DFT results

Within HSEsol, InSc$_{3}$S$_{6}$ (Cmc2$_{1}$) is found to have a calculated bandgap energy of 2.56 eV. Ga$_{2}$AlTi$_{6}$N$_{3}$ (C2/m) (C2/m order with 67% unlike pairs) was studied in hybrid DFT (HSE06), where its calculated bandgap energy equals 0.00 eV. NbNi3 (Pmmn) (+2.25% shear strain between [010] and [100]) was studied in hybrid DFT (HSE06), where its calculated bandgap energy equals 0.00 eV. CsO2Cl (Cmcm) (+3% biaxial strain in the (100) plane) was studied in hybrid DFT (HSE06), where its calculated bandgap energy equals 4.42 eV. Within hybrid DFT (HSE06), Cr3Si-type AlNb$_{3}$ (-1.5% uniaxial strain along [001]) is found to have a calculated bandgap energy of 0.00 eV. In the lab, unstrained AlNb3 (Pm-3n) shows a band gap of 0 eV (a metal, no gap). Fe4Co6NiPd5 (P-1) was studied in DFT (r2SCAN), where its calculated bandgap energy equals 0.00 eV. Ir$_{2}$MgN$_{6}$ (Cmmm) (on the lattice of MgIr2O6) was studied in DFT-PBEsol, where its calculated bandgap energy equals 0.00 eV. Within PBEsol+DMFT, Bi$_{4}$CrTe$_{7}$ (C2/m) is found to have a calculated bandgap energy of 0.00 eV. Within r2SCAN+rVV10, Ta$_{3}$Pb$_{4}$NaO$_{12}$ (Im$\bar{3}$m) (on the lattice of NaBa4Ta3O12) is found to have a calculated bandgap energy of 2.71 eV. Within DFT-PBEsol, CuAg$_{2}$Co (P4/mmm) is found to have a calculated bandgap energy of 0.00 eV. Cs2CdSnTeSe3 (P21) was studied in DFT (LDA), where its calculated bandgap energy equals 1.55 eV. AlIrTiCa (P$\bar{4}$2m) was studied in optB88-vdW, where its calculated bandgap energy equals 0.00 eV. CS$_{14}$ (R$\bar{3}$m) (at 6 GPa) was studied in mBEEF, where its calculated bandgap energy equals 2.65 eV. Within DFT-PBEsol, HfZrAl (P63/mmc) is found to have a calculated bandgap energy of 0.00 eV. Ga$_{4}$Y$_{5}$ (C2/m) (on the lattice of La5Ga4) was studied in hybrid DFT (HSE06), where its calculated bandgap energy equals 0.00 eV. Within DFT-PBEsol, C11b AlCr$_{2}$ (at 4 GPa) is found to have a calculated bandgap energy of 0.00 eV.